First-principles data

crystal, symmetry, functional, plasma frequency [eV], rms Fermi velocity [×10⁵ m/s], resistivity times mean free path [×10⁻¹⁶ Ω m²], lowest plasma frequency [eV], highest plasma frequency [eV], resistivity times mean free path along best axis [×10⁻¹⁶ Ω m²]
InZnIrLa2, P2_1/m, DFT-r2SCAN, 2.85, 3.90, 25.4, 2.35, 3.27, 20.6
BaAt3, P2_1/m, r²SCAN+rVV10, 3.58, 14.0, 53.4, 0.07, 6.21, 17.8
GaIn2Sr2, C2/m, DFT-r2SCAN, 2.68, 4.94, 35.1, 1.77, 3.64, 18.9
Y5PbTe4, I4/m, r²SCAN+rVV10, 4.08, 6.56, 20.7, 3.84, 4.54, 16.6
Pd2Ni2TiZrHfAs4, Pm, DFT-r2SCAN, 0.90, 2.18, 141, 0.68, 1.02, 105
Th4Sb2AsP, P2/m, r²SCAN+rVV10, 2.61, 4.28, 32.7, 1.70, 2.99, 25.8
Ba2BiZnO5, Cmc21, DFT-r2SCAN, 1.36, 2.74, 75.4, 0.36, 2.22, 28.9
HgMn4PaS8, R3m, DFT-r2SCAN, 1.22, 2.10, 72.9, 0.70, 1.41, 55.5
Ti5GaAs2, I4/mcm, DFT-r2SCAN, 2.45, 2.71, 23.8, 1.46, 3.71, 11.1
Cu2PdMg6, Immm, DFT-r2SCAN, 5.16, 6.86, 13.8, 4.86, 5.32, 13.2
ZnZr4Sc5, P4/mmm, DFT-r2SCAN, 2.60, 2.40, 19.3, 1.42, 3.03, 14.5
AuCu3La2As4, P-4m2, DFT-r2SCAN, 3.83, 8.16, 29.9, 1.05, 4.64, 20.9
RuRh2Ga4, I4/mmm, DFT-r2SCAN, 4.31, 4.34, 14.7, 3.92, 4.98, 10.8
Sc12HfAl3, P4/mmm, DFT-r2SCAN, 1.69, 1.83, 35.0, 1.37, 1.83, 29.8
Cu4Ni15Ta, P4/mmm, DFT-r2SCAN, 3.21, 2.47, 14.8, 2.39, 3.55, 12.5
Ag5Ir2La4, P2/m, DFT-r2SCAN, 2.42, 3.60, 33.3, 1.98, 2.87, 24.8
MnU3Sb5, P6_3/mcm, DFT-r2SCAN, 2.75, 3.94, 36.9, 1.83, 4.00, 20.5
Ti5VPt2, P-4m2, DFT-r2SCAN, 2.01, 1.77, 23.5, 1.74, 2.13, 21.4
TiFeIr2, P4/mmm, DFT-r2SCAN, 4.11, 3.53, 12.3, 3.58, 5.01, 9.52
Au2Cu6Ge, P2/m, DFT-r2SCAN, 6.08, 8.15, 11.5, 5.23, 6.68, 8.95
AuPdLa2Ge2, P-6m2, DFT-r2SCAN, 3.08, 5.15, 28.4, 0.84, 3.72, 19.5
V12CuGa3, Pmmm, DFT-r2SCAN, 1.76, 1.27, 22.7, 1.69, 1.81, 22.2
NbTi5C3, C2/m, DFT-r2SCAN, 3.12, 2.97, 16.1, 2.87, 3.34, 13.7
ReMgBa2N4, P2_1/m, DFT-r2SCAN, 2.17, 2.61, 31.5, 1.58, 2.95, 18.5